{"compound": "monoclinic ordered Ag2Cd0.5Hg0.5SiSeTe3", "space_group": "No. 8", "method": "LDA", "remark": "doubtful: it includes the strain energy of another functional's geometry", "heat of formation [eV/atom]": 0.0}
{"compound": "rhombohedral AlCu2Co2", "space_group": "No. 166", "method": "EAM (force field)", "C44 [GPa]": 33.82, "VRH Poisson's ratio": 0.339, "polycrystalline longitudinal sound velocity [km s⁻¹]": 4.683, "polycrystalline shear wave velocity [km s⁻¹]": 2.311, "θD from elastic constants [K]": 334.3}
{"compound": "tetragonal ordered GaAs0.4Sb0.6", "space_group": "No. 119", "method": "PBEsol", "cell volume per atom [Å³/atom]": 26}
{"compound": "orthorhombic V2TiC2", "space_group": "No. 71", "method": "PBEsol", "θD from elastic constants [K]": 788.3}
{"compound": "orthorhombic Ga2PtLaGe", "space_group": "No. 42", "method": "LDA", "density of states within about 0.4 eV of the Fermi energy [states/eV per atom]": 0.355}
{"compound": "orthorhombic ZnSiN2", "system": "In substituting for Si, site fraction 1/8", "method": "r2SCAN", "substitutional energy [eV]": 6.0}
{"compound": "tetragonal NbTi4CN4", "space_group": "No. 139", "system": "neutral Ti on the Nb site, 50-atom supercell", "method": "r2SCAN", "avg. 1NN radial relaxation around the defect (+ outward, − inward) [Å]": -0.032, "max. displacement of host atoms [Å]": 0.032}
{"compound": "tetragonal Ag2ScY3", "space_group": "No. 123", "system": "(101) facet, 6.8 Å thin film", "method": "PET-OMat-S (machine-learned potential)", "surface energy σ [J/m²]": 0.9}